Calculated properties

Ni4PtHf (F-43m); BEEF-vdW; average DOS within approximately ±0.4 eV of the Fermi level: 1.222 states/eV per atom